Calculated properties

Within DFT-r2SCAN, Cd6TeS3Se2 in Cm is found to have a CBM effective mass of 0.12 m_e.
smithsonite (ZnCO3) in R-3c (at 5 GPa) was studied in DFT (LDA), where its calculated smallest direct gap equals 4.760 eV.